Simulation summary

Within PET-OMat-S (machine-learned potential), ordered LiCl0.8Br0.2 in R-3m is found to have a bulk modulus B of 30 GPa.
As measured, LiNbO3 (R3c) has a bulk modulus of 112 GPa. paraelectric lithium metaniobate was studied in PBEsol, where its bulk modulus B equals 152 GPa.
Within SevenNet-0 (machine-learned potential), CoRhNiAl3 in P3m1 is found to have a bulk modulus B of 168 GPa.
Within PBE, Ta6Cr7 in R-3m is found to have a bulk modulus B of 229 GPa.
Within MACE-MPA-0 (machine-learned potential), LuSc3AlN5 in R3m is found to have a bulk modulus B of 205 GPa.
ordered RuGe0.75Si0.25 in R3 was studied in PET-MAD-S 1.6+D3(BJ) (machine-learned potential), where its bulk modulus B equals 159 GPa.
In the lab, Mo (Im-3m) shows a bulk modulus of 261 GPa (fiber). Within CHGNet 0.3.0 (machine-learned potential), body-centered cubic molybdenum is found to have a bulk modulus B of 292 GPa.
PbGe in F-43m (in the unit cell of SnGe) was studied in PBE, where its bulk modulus B equals 58 GPa.